Computed values

Formula & Symmetry & System & Theory & Volume [Å3/atom] \\
\hline
tetragonal Ga1 Rh1 Sr1 & P4/nmm & under biaxial strain of +1.5% in the (001) plane & r2SCAN+SOC & 24.3 \\
rhombohedral ZnSiN2 (zinc silicon nitride) & R3m & 10 GPa & rev-vdW-DF2 & 10.1 \\
tetragonal As1 Ca1 Ge1 Ru2 & I4mm & under biaxial strain of +0.5% in the (100) plane & PBEsol & 17.8 \\
BiSbAs2 & R3m & +1% uniaxial strain along [1-100] & r2SCAN+D3(BJ) & 28.1 \\